Task: estimate the HISS result for the (11-20) facet of CsScS2 (space group P63/mmc) (t_film = 3.8 Å).
Answer: valence band maximum below the vacuum level 5.9 eV

Q: What does BEEF-vdW give for a P dopant on an O site (next to 6 Sr) in ordered Ba0.25Sr0.75O (space group Pm-3m) (1 in every 16 substituted)?
A: The net spin magnetic moment per cell is 0.998 μ_B.

Task: estimate the r2SCAN+SOC result for a neutral As vacancy in Ba2Au2SnAs (space group P-6m2) (24-atom cell) (remark: doubtful).
Answer: DOS within ~0.4 eV of EF 0.402 states/eV per atom

Q: What does BEEF-vdW give for the (100) surface of Zr2PtGe2 (space group P4/mbm) (6.5 Å film) (remark: doubtful: it includes the strain energy of another functional's geometry)?
A: The specific surface energy is 1.5 J m⁻².

Q: What does LDA give for a (001) film of MoCoNi2 (about 8 Å thick ({0001} on the underlying hexagonal axes))?
A: The DOS within ~0.2 eV of EF is 0.838 states/eV per atom.

Q: What does HLE17 give for G-phase Ti6Co7Al16?
A: The DOS within ~0.4 eV of EF is 0.739 states/eV per atom.

Q: What does vdW-DF give for a neutral vacant F site (2-fold site) in VInSbF6 (space group P3) (cell size N_atoms = 27)?
A: The net spin magnetic moment per cell is 8 μ_B and the largest atomic spin magnetic moment is 2.615 μ_B.

Task: estimate the r2SCAN result for an As dopant on a Sb site in InGa3P3Sb (space group Pmm2) (1 in every 4 substituted).
Answer: substitution energy -0.7 eV